Computed values

Calculations on the V_Zn defect at the 30° Shockley partial with Zn core in cubic zinc selenide (ZnSe) in F$\bar{4}$3m (Burgers vector 1/6⟨112⟩, line along ⟨110⟩, glide plane (111), core structure: glide set, unreconstructed, one defect per 16.0 Å of line) with DFT-r2SCAN yield a distance of the lowest-energy site from the dislocation core centre, charge state -2 of 0.2 Å and an excess Voronoi volume, in the undecorated dislocation core, of the lowest-energy site for defect charge -2 of 14.5 %.

With DFT-r2SCAN, we obtain for C on an interstitial site at the Shockley partial with a 30° angle between Burgers vector and dislocation line in cubic C in Fd$\bar{3}$m (Burgers vector 1/6⟨112⟩, line along ⟨110⟩, glide plane (111), core structure: glide set, with its core atoms paired along the line, one defect per 10.1 Å of line) a distance of the lowest-energy site from the dislocation core centre, charge state 0 of 1.5 Å and an excess Voronoi volume, in the undecorated dislocation core, of the lowest-energy site for defect charge 0 of 6.1 %.